First-principles data

compound & space group & system & functional & remark & result \\
\hline
the aqueous cleavage of the Si-Cl bond of Si(SiH3)3-Cl (a cluster model of silicon after a halogen's etch) by water & - & no further explicit waters, etchant at 1 mol/L, direct path with no adduct & ωB97M-V/C-PCM//B3LYP-D4 & this method missed its lab check & Gibbs energy of activation at 25 °C taken as the largest increase from the reactants or any preceding minimum 104.5 kJ/mol; log₁₀(k$_{TST}$/s⁻¹) per bond (pure H₂O, 25 °C) -5.5 \\
amorphous Ga-Zn oxide (Ga:Zn = 1:5) & - & O atom (neighbours Ga at 1.82 Å (which has 3 O), Zn at 1.92 Å (4 O), Zn at 1.96 Å (4 O); 3.21 Å from the defect) at an O vacancy holding one H (charge 0; as H on metal; the missing O was bonded to 1 Ga and 2 Zn; nearest metals Zn at 1.6 Å, Ga at 1.9 Å, Zn at 1.9 Å, Zn at 3.1 Å and Zn at 3.5 Å) & LAK on r²SCAN geometries & not checked against measurements; a learned potential made the glass; it may ionize in a larger cell; this form is never the stable one in HSE06 & one-third of the trace of the ¹⁷O hyperfine tensor -50.8 MHz; ¹⁷O HFC tensor principal value of least magnitude -38.3 MHz; principal ¹⁷O HFCC (middle in magnitude) -38.6 MHz; ¹⁷O hyperfine coupling A$_{zz}$ (largest-magnitude principal value) -75.6 MHz \\
β-Si$_3$N$_4$(0001) (NH$_2$: 6.0 nm⁻², NH: 6.0 nm⁻²) & - & band of the Si-N stretch of NH2 bonded to Si (mixed with the motion of the slab's own bonds; one mode per cell) at the reacting site before the step N-H* + B2H6 → N-B2H5* + H2, 1.5 nm² cell & PBEsol & such values missed their lab check in r2SCAN+rVV10 & harmonic normal-mode frequency 821 1/cm \\
monoclinic ZrO2 & P21/c & Pt on Zr's site, charge -3, spin 1/2, about C1 symmetry, nucleus: Zr with 7 O at 2.08 to 2.31 Å and 1 Pt at 2.79 Å, 2.79 Å from the atom with the most spin & PBEsol on HSE06 geometries & not checked against measurements; this charge is never the stable one & e²qQ/h (⁹¹Zr) 16.5 MHz \\